formula & symmetry & system & theory & remark & minimum first-shell coordination distance d_min of Th [Å] \\
\hline
ThCu2Sn2 & #129 & +1% (001) biaxial strain & r2SCAN meta-GGA & doubtful & 3.338 \\